First-principles data

GGA-PBEsol gives TiOs₂Si in Fm-3m a mean atomic volume of 13.4 Å³ per atom.
GGA-PBEsol gives AgZn₂InO₄ in I-42m a mean atomic volume of 13.6 Å³ per atom.
SevenNet-0 (machine-learned potential) predicts that LuScSe₂O₆F₂ in Pm has a mean atomic volume of 15.4 Å³ per atom.
revTPSS predicts that LaGaSi in P-6m2 has a mean atomic volume of 21.8 Å³ per atom.
HSE predicts that SrLaNi₂N₂ in P-4m2 has a mean atomic volume of 16.6 Å³ per atom.
r²SCAN predicts that KZnAuSe₂ in Cmme has a mean atomic volume of 26.9 Å³ per atom.
GFN1-xTB (tight binding) predicts that GeSi₃ in R3m has a mean atomic volume of 22.5 Å³ per atom.
PET-OMAD-S (machine-learned potential) predicts that CSi₅ in Imm2 has a mean atomic volume of 16.2 Å³ per atom.